First-principles data

Compound & Symmetry & Theory & Result \\
\hline
Ag$_3$InAl$_2$Se$_6$ & No. 24 & MACE-MPA-0 (machine-learned potential) & atomic volume 26.6 A^3/atom \\
BeCd5S4Te2 & P3m1 & r²SCAN & heat of formation -0.69 eV atom⁻¹ \\